Calculated properties

ScRhZn4 (F-43m), (100) surface, ending in 2 Zn over Sc and, on the other side, ending in Rh over 2 Zn
functional: r2SCAN meta-GGA
averaged surface energy E_surf: 1.84 J m⁻²
average of the principal surface stresses (mean of both faces, tension positive): 1.9 N/m

silver copper indium sulfide AgCuIn2S4 (I-4), (110)-oriented surface, outermost layer S, subsurface AgIn and, on the other side, outermost layer CuInS2, subsurface S
functional: r2SCAN meta-GGA
averaged surface energy E_surf: 0.48 J m⁻²
average of the principal surface stresses (mean of both faces, tension positive): 0.3 N/m